First-principles data

Within DFT (r2SCAN), a Bi-on-Mo substitution in MoC (#187) (Δμ_i ≤ 0 and vacancy E_f ≥ 0 as the only bounds on the rich limits, no limits from other compounds) (remark: not checked against measurements) is found to have a dissolution energy of Bi from bulk Bi (Mo-rich) of 7.82 eV and a dissolution energy of Bi from bulk Bi (C-rich) of 7.39 eV.

MgZnO₂ (Pmc21) with Sb replacing 12.5% of the Mg atoms, i.e. 2.6×10²¹ Sb atoms per cm³ (chemically ordered alloy, neutral supercell dopants, host r2SCAN lattice constants, m site symmetry, SOC neglected) was studied in TASK on r2SCAN geometries (remark: not checked against measurements; the host is distorted throughout the cell; another form is close in energy, and other methods may prefer it), where its calculated Ē_IB,maj − E_VBM of the lowest in-gap impurity band equals 0.53 eV, its calculated onset of the lowest majority-spin impurity band in the gap relative to E_VBM equals 0.31 eV, its calculated E_top − E_VBM of the lowest majority-spin in-gap impurity band equals 0.62 eV, its occupancy of the lowest majority-spin impurity band in the band gap equals 100 %, its Sb character of the lowest majority spin in-gap impurity band equals 20 % and its fraction on the neighbours of Sb of the lowest majority-spin impurity band in the gap equals 58 %.

Within DD-r2SCAN, a C–Mg defect pair (C_B–Mg_B) in zinc blende BN (ground-state structure at each charge state q) (remark: not checked against measurements) is found to have an Ω_rel for q = +1 with E_F at the valence-band maximum of 8.4 Å³, a defect relaxation volume in charge state +1 at E_F = E_CBM of 9.0 Å³, a biaxial strain coefficient of the defect formation energy ((001) plane, tensile positive), lowest value over all orientations, charge state +1, Fermi energy at the valence-band edge of -377 meV/%, a maximum dE_f/dε over defect orientations for biaxial tensile strain in the (001) plane, q = +1, E_F at the VBM of -318 meV/%, a strain derivative of the defect formation energy for uniaxial stress along [110] (tensile strain positive), charge state +1, E_F at the VBM, minimum over defect orientations of -197 meV/% and a maximum strain derivative of the defect formation energy over orientations, uniaxial tension along [110], charge state +1, Fermi level at the VBM of -149 meV/%.

A Ga atom (bonded to 4 O; 2.65 Å from the defect) at an O vacancy (charge +2; the missing O was bonded to 2 In, 1 Ga and 1 Zn; nearest metals In at 2.0 Å, Zn at 2.0 Å, In at 2.4 Å, Ga at 2.6 Å and Ga at 3.6 Å) in a-InGaZnO (In:Ga:Zn = 2:3:1) was studied in HSE06 on r2SCAN geometries (remark: such values missed their lab check; a learned potential made the glass), where its C_Q(⁷¹Ga) equals 13.4 MHz.